DFT results

1. breaking of the Ge-Si bond in a cluster model of SiGe, GeH2(SiH3)-SiH3, on reaction with NH3 in the aqueous phase, 3 additional explicit water molecules, 1 M etchant, direct pathway without adduct formation: ωB97M-V/SMD//B3LYP-D4 (remark: this method missed its lab check) electronic energy of the pre-reaction complex with respect to the separated reactants -23.2 kJ/mol, ΔE_el(INT, bond cleaved, new group on the central atom) vs. separated reactants 104.1 kJ/mol, electronic energy of TS2 (2 H transfers) relative to the separated reactants 131.7 kJ/mol, electronic energy of the exit-channel complex relative to the separated-reactant asymptote -2.9 kJ/mol